According to r²SCAN+rVV10, tetragonal P42/nmc Hf₀.₅Zr₀.₅O₂ with Pb substituting 3.12% of the cation sites and charge-compensating vacancies on 1.56% of the O sites (unstressed, disorder represented by a single Zr₁₆Hf₁₅PbO₆₃ quasirandom cell) has a density ρ of 8.278 g/cm³.